With scalar-relativistic MP2, we obtain for a free pair of neutral yttrium and molybdenum atoms (energy: CM frame, scattering: classical, potential: repulsive part, state: lowest found) (remark: not checked against measurements; less sure, as one determinant describes the pair poorly; far from CCSD(T), as second order isn't enough) a momentum-transport cross section for collisions at 100 eV of 4.62 Å², a momentum-transport cross section for collisions at 300 eV of 3.04 Å², a momentum-transport cross section for collisions at 1000 eV of 1.69 Å² and a momentum-transport cross section for collisions at 3000 eV of 0.879 Å².
Calculations on the CH₂OH* fragmentation step giving CH₂* + OH* on a CoSi(100) slab with an Co/Si mixed termination with harmonic transition-state theory on r2SCAN+rVV10//rev-vdW-DF2 (remark: the same calculation in rev-vdW-DF2 missed its lab check on barriers; the slab's lower magnetic state isn't used) yield a base-10 logarithm of the forward reaction rate constant in s⁻¹ at 200 °C of 11.7, a base-10 logarithm of the forward reaction rate constant in s⁻¹ at 300 °C of 12.0 and a base-10 logarithm of the forward reaction rate constant in s⁻¹ at 400 °C of 12.2.
Calculations on the band of the symmetric C-H stretch of CH3 bonded to Ge (one mode per cell) at the reacting site after the step SiH3CH3(g) → SiH3* + CH3* (at the two atoms of one dimer (bare Ge and bare Ge)) on (001) face of silicon (2×1 structure, rest of the surface covered with H) (lateral cell size 2.4 nm²) with DFT-PBEsol (remark: the product may have lower forms) yield a wave number (harmonic) of 2961 cm⁻¹.
Calculations on AlCl₃ on am-HfO₂ with a surface OH concentration of 6.7×10¹⁴ cm⁻² (associative (non-dissociative) adsorption at 0.84 nm⁻²) with r2SCAN+rVV10 (remark: one small patch, and a learned potential made the glass; a bond of the surface opens) yield a sum of the net atomic Bader charges over the adsorbate of 0.02 e and a vacuum level shift upon adsorption of 0.70 eV.
Calculations on Ce-doped polar orthorhombic HfO₂ (Pca2₁) with Ce on 25% of cation sites (zero pressure, one Hf₂₄Ce₈O₆₄ SQS) with DFT-HSE06 (remark: not checked against measurements) yield an a of 5.318 Å, a cell length b of 5.142 Å and a c lattice parameter of 5.167 Å.
With r2SCAN+rVV10, we obtain for wurtzite-type ZnO with Mg substituting 25% of the cations in c-axis-oriented columns (Zn₃₆Mg₁₂O₄₈ supercell, zero stress) (remark: the same calculation in HSE06 missed its lab check) a calculated energy gap (counting any defect levels) of 1.80 eV.
Calculations on the ligand transfer F* + SiCl4 → Cl* + SiFCl3, which hands Cl to a top Si atom (originally bonded to 3 O and 1 F) on SiO₂(101) (α-cristobalite) with 4.9 F nm⁻² (lateral cell area of 1.63 nm²) with r2SCAN+rVV10 yield a r(Cl-Si) at the TS, bond formed of 2.22 Å, a r(Si-F) at the TS, bond formed of 1.81 Å, an interatomic Si-Cl distance in the activated complex (bond cleaved by the reaction) of 2.32 Å, an interatomic F-Si distance in the activated complex (bond cleaved by the reaction) of 1.93 Å and a ν_imag of the transition state (lower bound) of 107 cm⁻¹.
With HSE06 ΔSCF on r2SCAN+rVV10 geometries, we obtain for a Si atom (bonded to 2 N and 2 C) of intact adsorbed SiMe2(NMe2)2 on non-crystalline InGaZnO₄ carrying 6.9 OH per nm² of surface (θ = 0.86 nm⁻²) (remark: not checked against measurements; one small patch, and a learned potential made the glass; the surface is metastable, as it has a lower form; a bond of the surface opens) a Si 2p3/2 CLS w.r.t. Si coordinated to 2 N and 2 C in the free Me2Si(NMe2)2 molecule of 0.17 eV.
Calculations on annealed fcc Al(111) surface with 8.1 randomly deposited O atoms per nm² (arithmetic mean, n = 2 samples, simulation cell 111 Å² in area) with PBEsol + Boltzmann transport (remark: the same calculation in r2SCAN missed its lab check) yield a diffuse scattering fraction 1 - p (0 for specular scattering) of 0.911 and an excess resistivity × film thickness per surface, thick-film limit of 8.14 μΩ cm nm.
With LC-ωPBE-D3(BJ)/SMD//B3LYP-D4, we obtain for the aqueous cleavage of the Si-O bond of Si(OSiH3)(OH)2-OSiH3 (a cluster model of SiO2) by OH⁻ (3 further explicit waters, etchant at 1 mol/L, associative path) (remark: this method missed its lab check) an effective activation Gibbs energy at 25 °C (maximum rise above the lowest preceding minimum, reactants included) of 58.4 kJ/mol and a log10 of the pseudo-first-order Eyring rate constant per bond in s⁻¹ at 25 °C and 1 mol/L etchant of 2.6.
With r2SCAN+rVV10, we obtain for the etch reaction SnF4(s) + 2 HNMe2(g) → SnF2(NMe2)2(g) + 2 HF(g) of bulk SnF4 [I4/mmm] an energy change of the overall reaction per etched atom of 2.98 eV.
Calculations on the aqueous equilibrium [Ni(H2O)6]²⁺ + C2H3N4⁻ ⇌ [Ni(C2H4N4)(OH)(H2O)4]⁺ + H2O (ligand, in any protonation state: 3-amino-1,2,4-triazole) with r2SCAN-D4/SMD//B3LYP-D4 with no outer waters (remark: the same calculation in ωB97M-V/SMD missed its lab check; the method's mean absolute error on like measurements is 8.8 log units) yield a log K for binding at 25 °C of 12.0.